Calculated properties

compound	space group	case	method	remark	result
Ni(cyclo[C(CHCH3)CHCHCHCH]) adsorbed on Al/Ni-terminated NiAl(110)	-	-	RPBE//rev-vdW-DF2	the same calculation in rev-vdW-DF2 missed its lab check	formation energy referenced to solid Ni and gas-phase CH4 and H2 8.80 eV
InAl7N8	Cm	Sb on Al's site, an ordered alloy, on the 2a site with 4 N neighbours at a mean 1.91 Å	r2SCAN	-	Bader charge of the Sb atom in charge state +2 2.38 e; Bader charge of the Sb atom in charge state +1 1.86 e; Bader charge of the Sb atom in charge state 0 1.48 e; Bader charge of the Sb atom in charge state -1 0.87 e
surface reaction CH3CH2CH_ads → CH3CH2C_ads + H_ads on single-crystal Ru(10-11)	-	-	harmonic transition-state theory on RPBE//rev-vdW-DF2	-	log10 of the forward rate constant in s⁻¹ at 200 °C 10.9; log10 of the forward rate constant in s⁻¹ at 300 °C 11.3; log10 of the forward rate constant in s⁻¹ at 400 °C 11.6; log10 of the reverse reaction rate per site in s⁻¹ at unit coverages and 300 °C 4.2
S substituting for Al at the metastable form of the coincidence interface of Al-terminated θ-CuAl2(001) with N-terminated WC-type TaN(0001)	-	one solute atom per 1.08 nm², matched at 3:15 surface cells, rotated by 15°, TaN strained by 0.1% and -3.7%	r2SCAN	this method missed its lab check; an idealized interface, with no sites tried inside the TaN; the clean interface may be only metastable; a lower structure may exist; the fracture surfaces are metastable; the conductor would break within itself first	solute-induced change in the work of separation per solute atom in the Rice-Wang model, solute on the CuAl2 side after fracture (negative = embrittling) -1.80 eV; solute-induced change in the work of separation per unit area, with the solute left on the CuAl2 fracture surface -0.27 J/m²
gas-phase dissociative ionization e⁻ + Rh(allyl)(CO)3 → Rh(CO)3⁺ + allyl + 2 e⁻	-	-	r2SCAN-D4//ωB97X-D3(BJ)	not checked against measurements	thermochemical threshold at 0 K 9.92 eV
amorphous TiO2 with 4.1 OH/nm²	-	reaction MoCl5 → MoCl4* + Cl* at a full inhibitor layer of acetylacetone (enol) (bound by Hacac + OH* → C5H7O2* + H2O; 2.0 per nm²), less one molecule per cell,, 1.46 nm² cell	rev-vdW-DF2//r2SCAN+rVV10	not checked against measurements; one patch of a glass that a learned potential made	reaction energy from the separated reactants to the adsorbed products -1.25 eV
gas-phase reaction Sn(hfac)2 + H2O → Sn(OH)(hfac) + Hhfac	-	hfac: hexafluoroacetylacetonato	PBE0-D3(BJ)	not checked against measurements; the saddle lies below the separated products; the barrier from the reactants' complex may be much higher	ΔH‡ (298 K), one step, relative to separated reactants 33.9 kJ/mol; activation entropy at 298 K and 1 bar for a single step, relative to separated reactants -148 J/(mol K)
amorphous In-Ga oxide (In:Ga = 1:1)	-	O atom (bonded to 2 In and 1 Ga at 1.84 to 2.10 Å), defect-free, quenched sample 3	r2SCAN	such values missed their lab check; a learned potential made the glass	oxygen-17 quadrupolar coupling C_Q 5.31 MHz; asymmetry ηQ of the quadrupole coupling tensor 0.18
two-atom system of uncharged F and As in free space	-	lowest electronic state found, spin-unrestricted	scalar-relativistic Hartree-Fock	unlike r2SCAN's	net number of unpaired electrons at 0.15 Å 2; net number of unpaired electrons at 0.2 Å 2
the reaction RhCl3* + Al* → RhCl2* + AlCl* on Rh(111)	-	-	harmonic transition-state theory on RPBE//rev-vdW-DF2	a lower minimum than the products' lies just after the saddle; no saddle, as the path falls straight to the products	log10 of the reverse reaction rate per site in s⁻¹ at unit coverages and 300 °C 1.7
polar orthorhombic (Pca21) Hf0.5Zr0.5O2 with Ti on 6.25% of the cation sites	-	(001) film at +2% biaxial strain, one quasi-random Hf15Zr15Ti2O64 cell, lowest unconstrained path found for polarization reversal in 32 formula units	r2SCAN	not checked against measurements; the path passes a structure below both polar states; its saddle is one of uniform reversal	energy barrier for polarization reversal 1.3 meV per formula unit
freestanding (011)-oriented ZrO2 thin film 8 cation layers thick, cut from the ferroelectric orthorhombic Pca2_1 phase	-	polar axis c, at -3% biaxial strain, with 1 × (OH⁻ added on the positive face and H⁺ added on the negative face) per 36 Å² cell	LDA on r2SCAN+rVV10 geometries	not checked against measurements; it may have no barrier to the lower form; rough, as the bare film leaves this phase; only metastable	formation energy per pair of surface charges from the clean film and H2O (negative when energetically favoured) -0.612 eV
amorphous InGaZnO4 of low density (5.53 g/cm³)	-	O atom (bonded to 3 In and 1 Zn; 2.92 Å from the defect) at interstitial H (charge -1; as H on metal; nearest metals In at 1.8 Å, In at 2.1 Å, Zn at 2.9 Å, In at 3.4 Å and In at 3.5 Å)	HSE06 on r2SCAN geometries	such values missed their lab check; a learned potential made the glass; usually not the lowest form at this charge	oxygen-17 quadrupolar coupling C_Q 1.18 MHz
SiH(OH)2-SiH3 + HO2⁻ reaction in water (Si–Si bond oxidation, silicon cluster model)	-	3 further explicit waters, etchant at 1 mol/L, multistep oxidation	ωB97M-V/SMD//B3LYP-D4	this method missed its lab check; the change with temperature is unreliable	effective activation Gibbs energy at 80 °C (maximum rise above the lowest preceding minimum, reactants included) 28.7 kJ/mol; log10 of the reaction rate per bond in 1/s from the Eyring equation at 80 °C with 1 M etchant 8.6
amorphous Ga2O3	-	O atom (neighbours Ga at 1.84 Å (which has 4 O), Ga at 1.89 Å (4 O), Ga at 2.01 Å (6 O)), defect-free, quenched sample 3	r2SCAN ΔSCF	not checked against measurements; a learned potential made the glass	O 1s binding energy relative to the average for oxygen in the defect-free film -0.55 eV
bilayer of WSSe (S-W-Se from the bottom) on WSSe (Se-W-S from the bottom) in AbA BaB stacking	-	sites lettered from the bottom, anions in capitals	rev-vdW-DF2 with spin-orbit coupling	not checked against measurements	Γ-point valence band edge referenced to the upper vacuum level -4.765 eV; layer-projected weight of the valence band maximum (VBM) on layer 1 from the bottom 50 %; layer-projected weight of the valence band maximum (VBM) on layer 2 from the bottom 50 %; conduction band edge Ec at 0.52 of the Γ–K distance from the zone center, relative to the vacuum level on the upper side -3.710 eV; layer-resolved CBM weight (layer 1, numbered bottom to top) 50 %; layer-resolved CBM weight (layer 2, numbered bottom to top) 50 %